Rb2As3 [Fmmm] | r2SCAN+rVV10 shifted to the HSE06 gap | onset of direct absorption at 10 per μm 1.62 eV | efficiency of an ideal solar cell 0.5 μm thick by direct absorption 24.8 %
beryllium nitride [Ia-3] | r2SCAN shifted to the HSE06 gap | onset of direct absorption at 10 per μm 7.48 eV | direct absorption at 589 nm 0.00 per μm | efficiency of an ideal solar cell 0.5 μm thick by direct absorption 0.0 %
LiCe(BH4)3Cl [I-43m] | r2SCAN shifted to the HSE06 gap | onset of direct absorption at 10 per μm 7.03 eV | direct absorption at 589 nm 0.00 per μm | efficiency of an ideal solar cell 0.5 μm thick by direct absorption 0.0 %
Cs2SeI2Br4 [I4/mmm] | r2SCAN+rVV10 shifted to the HSE06 gap | onset of direct absorption at 10 per μm 0.95 eV | efficiency of an ideal solar cell 0.5 μm thick by direct absorption 30.7 %
Li4(BH4)(NH2)3 [I213] | r2SCAN shifted to the HSE06 gap | onset of direct absorption at 10 per μm 6.76 eV | direct absorption at 589 nm 0.00 per μm | efficiency of an ideal solar cell 0.5 μm thick by direct absorption 0.0 %
northupite (Na3Mg(CO3)2Cl) | r2SCAN shifted to the HSE06 gap | onset of direct absorption at 10 per μm 7.69 eV | direct absorption at 589 nm 0.00 per μm | efficiency of an ideal solar cell 0.5 μm thick by direct absorption 0.0 %
Gd2Ti2O7 [Fd-3m] | r2SCAN shifted to the HSE06 gap | onset of direct absorption at 10 per μm 4.74 eV | direct absorption at 589 nm 0.00 per μm | efficiency of an ideal solar cell 0.5 μm thick by direct absorption 0.0 %
Rb6SrCl8 [Fm-3m] | r2SCAN+rVV10 shifted to the HSE06 gap | onset of direct absorption at 10 per μm 7.28 eV | direct absorption at 589 nm 0.00 per μm | efficiency of an ideal solar cell 0.5 μm thick by direct absorption 0.0 %
CaLaMo2O6 [Pm] | r2SCAN+U shifted to the HSE06 gap | onset of direct absorption at 10 per μm 1.82 eV | efficiency of an ideal solar cell 0.5 μm thick by direct absorption 26.5 %
thallium manganese fluoride [Pm-3m] | r2SCAN+U shifted to the HSE06 gap | onset of direct absorption at 10 per μm 5.73 eV | direct absorption at 589 nm 0.00 per μm | efficiency of an ideal solar cell 0.5 μm thick by direct absorption 0.0 %
Mg3CdTe4 [P-43m] | r2SCAN+rVV10 shifted to the HSE06 gap | onset of direct absorption at 10 per μm 3.52 eV | direct absorption at 589 nm 0.00 per μm | efficiency of an ideal solar cell 0.5 μm thick by direct absorption 7.1 %
BaAgW2O8 [P-1] | r2SCAN shifted to the HSE06 gap | onset of direct absorption at 10 per μm 1.91 eV | efficiency of an ideal solar cell 0.5 μm thick by direct absorption 17.2 %